Simulation summary

Compound; System; Method; Remark; Initial-state oxygen 1s core-electron binding energy minus its mean value in the film without defects [eV]; Change in the atom's initial-state O 1s binding energy on introducing the defect [eV]
low-density amorphous InGaZnO4 (4.75 g/cm³); "O atom (bonded to 2 In and 1 Ga; 3.98 Å from the defect) at an O vacancy (charge +2; the missing O was bonded to 1 In, 1 Ga and 1 Zn; nearest metals In at 2.4 Å, Zn at 2.5 Å, Ga at 3.0 Å, Ga at 3.4 Å and Zn at 3.8 Å)"; DFT-r2SCAN; "not checked against measurements; a learned potential made the glass; includes a lasting rearrangement of the glass; without the cell's charged background, about 0.2 eV higher per unit of positive charge; with the core hole its sign may differ"; -0.21; -0.42